The point defect Cl$_{\mathrm{Se}}$ in selenium [P3$_1$21] (-0.8% (0001) epitaxial strain, dopant fraction 1/27) was studied in r2SCAN (remark: doubtful: it includes the strain energy of another functional's geometry), where its energy of substitution equals 0.3 eV. Within PET-OMat-S (machine-learned potential), the point defect Fe$_{\mathrm{Nb}}$ in WNbS$_3$Se [P3m1] (1 out of 4) (remark: doubtful: it includes the strain energy of another functional's geometry) is found to have an energy of substitution of 1.4 eV. Within r2SCAN, the point defect In$_{\mathrm{Sn}}$ in half-Heusler SnPdZr (1 out of 8) is found to have an energy of substitution of 0.9 eV. The point defect S$_{\mathrm{Se}}$ (site 1 of 3) in MoNbSe$_3$Te [P3m1] (1 out of 12) was studied in rev-vdW-DF2 (remark: doubtful: the cells may differ in a second way, such as a distortion that only some of them made, so their differences needn't come from the stated change), where its energy of substitution equals -0.4 eV. Within r2SCAN, the point defect Ga$_{\mathrm{Si}}$ in B2 ruthenium monosilicide (1 out of 16) is found to have an energy of substitution of 0.1 eV. Within PBE, the point defect N$_{\mathrm{C}}$ in Al$_2$CS [R3m] (biaxially strained by -2% in the ordered crystal's own (0001) plane, 1 out of 7) is found to have an energy of substitution of -1.7 eV. Within SevenNet-0+D3(BJ) (machine-learned potential), the point defect In$_{\mathrm{Hg}}$ in HgCdSSe [R3m] (biaxially strained by -1.5% in the ordered crystal's own (0001) plane, 1 out of 7) is found to have an energy of substitution of -1.2 eV. Within r2SCAN+D3(BJ), Bi substituting for Sn (site 2 of 2) in TiSn2S3Se3 [P3m1] (1 in 8) (remark: doubtful: it includes the strain energy of another functional's geometry) is found to have an energy of substitution of 1.4 eV. The point defect S$_{\mathrm{N}}$ (next to 6 Y) in AlSc$_2$Y$_2$N$_5$ [R3m] (1 out of 15) was studied in LDA (remark: doubtful: it includes the strain energy of another functional's geometry), where its energy of substitution equals 1.3 eV. Within r2SCAN, the point defect Bi$_{\mathrm{Si}}$ (site 2 of 2) in ordered Ge$_{0.25}$Si$_{0.75}$O$_2$ [P2/m] (1 out of 12) is found to have an energy of substitution of 9.3 eV. The point defect Ta$_{\mathrm{Nb}}$ in δ′-niobium nitride [P6$_3$/mmc] (1 out of 18) was studied in PBE, where its energy of substitution equals 0.1 eV. Within r2SCAN+rVV10, the point defect Hg$_{\mathrm{Sb}}$ in Bi$_3$SbSeTe$_5$ [P1] (1 out of 4) is found to have an energy of substitution of 0.5 eV. The point defect Mn$_{\mathrm{Ni}}$ in nickel disilicide [Fm-3m] (1 out of 8) was studied in LDA, where its energy of substitution equals -0.2 eV. Within r2SCAN+rVV10, Cd substituting for Al (next to 6 Ni) in PtNi2CuAl6 [P3m1] (1 in 18) (remark: doubtful) is found to have an energy of substitution of 1.5 eV. The point defect Te$_{\mathrm{S}}$ (next to 3 Cd and 1 Hg) in ordered Hg$_{0.5}$Cd$_{0.5}$S [P6$_3$mc] (1 out of 16) was studied in PBEsol, where its energy of substitution equals 0.6 eV. Within PBE+D3(BJ), the point defect Sb$_{\mathrm{Se}}$ (site 1 of 6) in SnZrHfSe$_6$ [P3m1] (1 out of 24) is found to have an energy of substitution of 1.4 eV. Within r2SCAN, the point defect Y$_{\mathrm{Ba}}$ (site 2 of 2) in Ba$_3$P$_4$ [Cc] (1 out of 12) is found to have an energy of substitution of 0.6 eV. The point defect Bi$_{\mathrm{Sn}}$ in ordered Sn$_{0.25}$Si$_{0.75}$ [P3m1] (1 out of 9) was studied in r2SCAN+rVV10 (remark: doubtful: it includes the strain energy of another functional's geometry), where its energy of substitution equals 1.1 eV. The point defect Bi$_{\mathrm{Te}}$ in HfWSe$_2$Te$_2$ [P-6m2] (1 out of 8) was studied in PET-MAD-S 1.6 (machine-learned potential) (remark: doubtful: it includes the strain energy of another functional's geometry), where its energy of substitution equals 1.5 eV. The point defect Sb$_{\mathrm{Te}}$ in 2H-tungsten ditelluride [P6$_3$/mmc] (1 out of 16) was studied in rev-vdW-DF2, where its energy of substitution equals 1.2 eV. Within PET-OMat-S (machine-learned potential), the point defect P$_{\mathrm{Se}}$ in ordered Sb$_2$Se$_{0.5}$S$_{2.5}$ [P2$_1$/m] (1 out of 4) is found to have an energy of substitution of 1.1 eV. Within LDA, P substituting for As in LiBeAs [P4/nmm] (1 in 8) (remark: doubtful: it includes the strain energy of another functional's geometry) is found to have an energy of substitution of -0.2 eV. The point defect In$_{\mathrm{Pb}}$ (site 1 of 5) in Pb$_5$S$_3$SeTe [R3m] (1 out of 20) was studied in PBEsol, where its energy of substitution equals 0.6 eV. Within PBE, the point defect Sn$_{\mathrm{Tl}}$ in thallium [P6$_3$/mmc] (-1% (0001) epitaxial strain, dopant fraction 1/36) is found to have an energy of substitution of 0.1 eV. Within PBE, As substituting for S in Cs2Na2TeS [P4mm] (1 in 4) is found to have an energy of substitution of 2.6 eV. The point defect Zn$_{\mathrm{Al}}$ in zinc-blende aluminum phosphide [F-43m] (1 out of 16) was studied in PBEsol (remark: doubtful: it includes the strain energy of another functional's geometry), where its energy of substitution equals 1.5 eV. Within r2SCAN, the point defect C$_{\mathrm{Ge}}$ (next to 1 Ge and 3 Si) in ordered Si$_{0.5}$Ge$_{0.5}$ [P2/m] (1 out of 12) (remark: doubtful: it includes the strain energy of another functional's geometry) is found to have an energy of substitution of 1.9 eV. The point defect Sb$_{\mathrm{Se}}$ in CdI2-type hafnium diselenide (1 out of 18) was studied in MACE-MPA-0+D3(BJ) (machine-learned potential), where its energy of substitution equals 2.3 eV. Within PBE, the point defect C$_{\mathrm{Ge}}$ (next to 2 Si and 2 Sn) in ordered Sn$_{0.125}$Si$_{0.375}$Ge$_{0.5}$ [Amm2] (1 out of 16) (remark: doubtful) is found to have an energy of substitution of 1.0 eV. The point defect S$_{\mathrm{Se}}$ in Zn$_2$Cd$_2$SeTe$_3$ [R3m] (1 out of 4) was studied in MACE-MPA-0 (machine-learned potential), where its energy of substitution equals 0.0 eV. The point defect Hf$_{\mathrm{Ge}}$ in germanium nitride [I-43d] (1 out of 12) was studied in PBEsol, where its energy of substitution equals -2.8 eV. Cl substituting for Se in CdHgSeTe [R3m] (1 in 7) was studied in r2SCAN, where its energy of substitution equals 0.3 eV.